[a mean-field microkinetic model on r2SCAN+rVV10//rev-vdW-DF2 (worse than guessing on published processes)] thermal ALD of TiSi2 on Si/Ti-terminated C54-TiSi2(131) (axes a < b < c) from TiBr4, then Si2Cl6, then H2, doses: 10 Pa for 2 s then 100 Pa for 10 s then 100 Pa for 10 s, with 5 s purges (remark: this model missed its lab check; depends on steps whose barriers are unknown; no growth of TiSi2; that may be false, as this functional puts deposition too far uphill; not yet steady): net per-cycle Si growth at 400 °C = -0.30 atoms/nm², net per-cycle Ti growth at 400 °C = -0.13 atoms/nm²